Simulation summary

Compound	Symmetry	System	Theory	Remark	Result
CoZnSb	F-43m	P substituting for Sb, 1 in 8	PBEsol	-	ΔE$_{sub}$ -0.22 eV
Sb$_2$SiZr$_6$	P-62m	(10-10) slab, 13.0 Å film	r2SCAN+SOC	-	WF 3.74 eV
MnNi$_5$	P-62m	(10-10) slab, 11.1 Å film	PBEsol	-	mean density of states in a window of roughly ±0.2 eV centred on E$_F$ 1.560 states/eV per atom; spin polarisation of the electronic states near the Fermi level -46.64 %; maximum local spin moment 3.085 μ_B
KBiSTe	R3m	-	HSE06	-	formation energy -0.74 eV atom⁻¹
Hf$_2$Se$_4$Te$_2$Zr	Cm	two-dimensional (2D) nanosheet, 1 layer	LDA	doubtful	WF 5.13 eV
Co$_3$Rh$_3$W$_2$	P-6m2	-	rev-vdW-DF2	-	mean density of states in a window of roughly ±0.4 eV centred on E$_F$ 0.808 states/eV per atom; spin polarisation of the electronic states near the Fermi level -4.84 %; maximum local spin moment 0.587 μ_B
In5AsSb4	R-3m	(11-20) surface, 6.3 Å film	HSE12s	doubtful	mean density of states in a window of roughly ±0.2 eV centred on E$_F$ 0.347 states/eV per atom
AuCuZr	-	slab model of the (100) surface, about 8 Å thick	WC	-	mean density of states in a window of roughly ±0.2 eV centred on E$_F$ 0.748 states/eV per atom